formula; symmetry; system; theory; atomic volume [Å³/atom]
CaNiAg4; P-6m2; -; r2SCAN+rVV10; 19.0
SrLaBiS; R3m; -; r²SCAN; 32.6
Sr3CaBr8; I4/mmm; +1.5% uniaxial strain along [001]; r2SCAN+rVV10; 32.6
TaFeNiAl; I-4m2; -; r²SCAN; 13.2
KCdP; P6_3/mmc; -; LDA; 25.6
Li2TeI6; P-31m; -; HSE06+D3; 36.1
ordered Sc0.5Al0.5N; P4/mmm; biaxial ε∥ = +3.6%, (001) plane; PET-MAD-S 1.6+D3(BJ) (machine-learned potential); 10.4
Y2B2O4SeS; Cm; -; SevenNet-0 (machine-learned potential); 19.5
Mg3Hf2TiIr3Ga3; Imm2; biaxial ε∥ = +2.4%, (001) plane; r²SCAN; 16.0
Ba2Zn2SiPb; P-6m2; -; vdW-DF; 32.5
Ca2PbSb2; Immm; -; BEEF-vdW; 31.6
Zn5Se3Te2; Imm2; -; r²SCAN; 25.0